Calculated properties

Task: estimate the r²SCAN result for CrCm2N4 (Pnma).
Answer: ΔEf -1.19 eV atom⁻¹

Q: What does r²SCAN give for CaScZn4 (Pmmm)?
A: The calculated band-gap energy is 0.00 eV.

Task: estimate the r²SCAN result for Zr2CoAl3 (R-3m).
Answer: ρλ along the worst axis 27.9 ×10⁻¹⁶ Ω m²

Q: What does r²SCAN+rVV10 give for Cs2FeGaS4 (C2)?
A: The conduction-band density-of-states effective mass is 14 m0, the conduction band effective density of states Nc at room temperature is 1.4e+21 cm⁻³, the energy separation to the next conduction band of the same spin is 0.09 eV, the hole effective mass mp* is 7.0 m0, the effective hole mass for density of states calculations is 8.0 m0 and the valence band effective density of states Nv at room temperature is 5.7e+20 cm⁻³.

Task: estimate the HSE06 result for Ca2Al(OH)6Br·2H2O (P-1).
Answer: calculated minimum direct band gap 6.04 eV and calculated band gap with SOC 5.96 eV

Q: What does r²SCAN give for Y3BeCrS7 (P63)?
A: The E(VB) − E(VB−1) in the spin channel of the valence-band maximum is 0.01 eV.

Q: What does r²SCAN give for BaSm2PdO5 (P4/mbm)?
A: The elastic constant C11 is 213 GPa, the elastic constant C12 is 112 GPa, the elastic constant C13 is 86.2 GPa, the elastic constant C33 is 272 GPa, the elastic constant C44 is 57.5 GPa and the elastic constant C66 is 79.2 GPa.

Q: What does r²SCAN+rVV10 give for Cs2NiP2 (Cmcm)?
A: The electron band mass is 0.75 m0.

Q: What does r²SCAN+rVV10 give for C12H12HoNaO12 (C2221)?
A: The O 2p orbital occupancy per atom is 4.8 and the VBM-referenced center of mass of the occupied O 2p partial DOS is -3.47 eV.

Task: estimate the r²SCAN+rVV10 result for Cs3Hg2Cl2F5 (I4/mmm).
Answer: conduction-band density-of-states effective mass 0.48 m0, conduction band effective density of states Nc at room temperature 8.4e+18 cm⁻³, energy separation between the two lowest conduction bands 1.42 eV, hole effective mass mp* 2.7 m0, effective hole mass for density of states calculations 4.1 m0 and valence band effective density of states Nv at room temperature 2.1e+20 cm⁻³

Q: What does r²SCAN+rVV10 give for Sr2CuSbP (Cmc21)?
A: The average Bader volume of Sr is 20.4 Å3, the average Bader volume of Cu is 18.4 Å3, the average Bader volume of Sb is 46.0 Å3 and the average Bader volume of P is 31.2 Å3.

Q: What does r²SCAN give for MnFeGa (Pnma)?
A: The avg. Bader charge (Mn) is 0.36 e, the avg. Bader charge (Fe) is -0.05 e and the avg. Bader charge (Ga) is -0.32 e.

Q: What does r²SCAN give for La3NiIn5 (P-62m)?
A: The optical reflectivity R at 450 nm is 58 %, the optical reflectivity R at 550 nm is 52 %, the optical reflectivity R at 633 nm is 57 % and the optical reflectivity R at 650 nm is 56 %.

Task: estimate the r²SCAN shifted to the HSE06 gap result for BaSi(PO4)2 (R-3m).
Answer: lowest photon energy with direct absorption coefficient α_dir ≥ 1 μm⁻¹ 7.45 eV, calculated blueshift of the absorption onset from the bandgap 0.95 eV, lowest photon energy with direct absorption coefficient α_dir ≥ 10 μm⁻¹ 7.94 eV, direct absorption coefficient at 589 nm 0.00 per μm and theoretical maximum power conversion efficiency of a 0.5 μm thick solar cell from direct absorption 0.0 %

Q: What does r²SCAN give for Sc2RhSi3 (Cm)?
A: The Sc 3d orbital occupancy per atom is 2.0, the centroid of the occupied Sc 3d PDOS (EF = 0) is -2.23 eV, the Rh 4d orbital occupancy per atom is 8.4, the centroid of the occupied Rh 4d PDOS (EF = 0) is -3.32 eV, the Si 3p orbital occupancy per atom is 2.9 and the centroid of the occupied Si 3p PDOS (EF = 0) is -3.96 eV.

Task: estimate the r²SCAN+rVV10 result for Rb2S5 (P212121).
Answer: Rb 4p orbital occupancy per atom 6.0, VBM-referenced center of mass of the occupied Rb 4p partial DOS -10.58 eV, S 3p orbital occupancy per atom 4.4 and VBM-referenced center of mass of the occupied S 3p partial DOS -3.11 eV